Calculated properties

Formula & Symmetry & Case & Theory & Remark & Equilibrium activation energy of diffusion as an interstitial, from its most stable site (Ta-rich) [eV] & Equilibrium activation energy of diffusion as an interstitial, from its most stable site (N-rich) [eV] \\
\hline
tantalum nitride (Ta4N5) & I4/m, tetragonal & Si solute, rich limits set by the pure elements or spontaneous vacancies, ignoring other compounds & RPBE on r2SCAN geometries & not checked against measurements & 4.51 & 6.27 \\